DFT results

Formula  Space group  Case  Method  Remark  Result  expt.
AgVF6  P42nm  -  PBE+U  -  a-axis lattice constant 5.327 Å; lattice parameter c 9.806 Å  -
MgZnGeO4  Imma, #74  uniaxial strain ε = -1% along [100]  rigid-ion Morse (force field)  -  elastic strain energy 0.901 meV/atom; uniaxial stress (+ tensile, − compressive) -2.802 GPa  -
Li2TaSbO6  R3  +1% biaxial strain in the (0001) plane, other dimensions held  LDA  -  calculated minimum direct energy gap 3.544 eV  -
TiTaGeSi3  C222, #21  biaxially strained by -4.5% in the (010) plane  PET-OMat-S (machine-learned potential)  -  volume 14 Å³ per atom  -
Be2Y2MnO7  P-421m, #113  -  PBE+U  -  heat of formation -3.1 eV/atom  -
Co8Si3Ge  Pm  +1% biaxial strain in the (001) plane  MACE-MPA-0 (machine-learned potential)  -  elastic strain energy 2.247 meV/atom; average in-plane stress (tensile positive) 3.230 GPa  -
β-GaSe  -  biaxially strained by +2.4% in the (0001) plane, cell otherwise fixed  PBE+D3(BJ)  -  electron effective mass m* 0.08 m_e  unstrained GaSe (hexagonal, P63/mmc): electron mass 1.6 m_e (along c)
MgZnO2  P4/mmm, #123  uniaxial strain ε = -3% along [100]  PBEsol  without LO-TO splitting  highest Γ-point phonon frequency 483 cm-1  -
Ge6O  P-31c  -  r²SCAN  -  electronic density of states near the Fermi level (within about 0.4 eV) 0.395 states/eV per atom  -
FeSb3  Im-3  on the lattice of RhSb3  PBE  -  magnetic moment per atom 0.2 Bohr magnetons per atom  -
Mo3Al8  C2/m, #12  uniaxial strain ε = -1% along [010]  SevenNet-0 (machine-learned potential)  doubtful: it relaxed to a cell whose proportions differ from the given one's by over 8%  volume 15 Å³ per atom  -
Hf3CN2  Immm, #71  -  PBE  -  electronic density of states near the Fermi level (within about 0.2 eV) 0.256 states/eV per atom  -